| Formula | System | Method | Remark | Decades of uptake selectivity, WC(0001) over SiO$_2$, at 250 °C | Decades of uptake selectivity, WC(0001) over SiO$_2$, at 400 °C | Decades of uptake selectivity, WC(0001) over SiO$_2$, at 550 °C |
|---|---|---|---|---|---|---|
| bare WC(0001), ending in W versus amorphous SiO2 with 4.1 OH per nm² | initial uptake of MoCl5 after the inhibitor aniline (100 Pa; a full layer wherever it stays), precursor partial pressure 10 Pa | transition-state theory on r2SCAN+rVV10 (no better than guessing on published processes) | this method missed its lab check on sticking probabilities; first steps on ideal surfaces, not a film's selectivity; one patch of a glass that a learned potential made; the slab has a lower form; this approach missed its lab check on selectivity; uptake on SiO2 may be too low; uptake on WC(0001) is rough | 1 | 1.8 | 2.2 |